Simulation summary

At the HSE06-D3(BJ)//r2SCAN+rVV10 level, the reaction Si-H* + SiMe3(NMe2) → Si-SiMe3* + HNMe2 (ligand exchange on a hydrogen-ended surface) on Si(100) (2×1) surface with two H per dimer, one on each dimer atom (slab model with a 1.18 nm² lateral cell) (remark: not checked against measurements) shows an activation energy from the adsorbed state of 1.09 eV, an E_TS relative to separated reactants of 0.53 eV, a reverse barrier from the adsorbed products of 1.02 eV and an energetic span of the reaction path, desorption included (largest rise from any state to a later one) of 1.09 eV. At the RPBE//r2SCAN+rVV10 level, the reaction O-H* + SiMe3(NC4H8) → O-SiMe2(NC4H8)* + CH4 (first ligand exchange) on α-cristobalite SiO2(101) with 4.9 Q3 silanols (single Si-OH) per nm² (slab model with a 1.63 nm² lateral cell) (remark: r2SCAN+rVV10 missed its lab check on barriers) shows an activation energy from the adsorbed state of 1.97 eV, an E_TS relative to separated reactants of 1.99 eV and a reverse barrier from the adsorbed products of 2.86 eV.